DFT results

Q: What does r²SCAN+rVV10 give for initially clean Cu(100) after adsorption of 1.0 N atoms per nm² (surface area of 1.01 nm² per cell) (remark: from a provisional projection)?
A: The mean N-Cu ICOHP for added N bonded to 5 Cu is -2.40 eV and the ⟨ICOBI⟩(N–Cu), added N, CN_Cu = 5 is 0.31.